DFT results

compound & space group & method & result \\
\hline
half-Heusler VRuSb & - & HSE & calculated minimum direct energy gap 1.74 eV \\
Li3TeF & No. 221 & r²SCAN & average volume per atom 14.8 Å³ per atom \\
Rb2CuTaS4 & Fddd & GGA-PBE & formation energy -1.12 eV per atom \\
RbMo3Te3 & No. 176 & r2SCAN+rVV10 & K_0 34 GPa \\
YNiBeSi2 & No. 119 & r²SCAN & theoretical density 4.87 g/cc; energy relative to competing phases -8 meV per atom; cohesive energy (E_coh) 5.10 eV per atom; electronic DOS g(E_F) 0.22 per eV per atom \\
GdMgZn2 & No. 225 & r²SCAN & formation energy -0.34 eV per atom \\
Cd2Os(CN)6 & R-3 & r²SCAN & theoretical density 3.39 g/cc; energy relative to competing phases 209 meV per atom; cohesive energy (E_coh) 5.45 eV per atom \\
GdPtSb & P-62m & GGA-PBE & net magnetic moment μ 2.35 μ_B/atom \\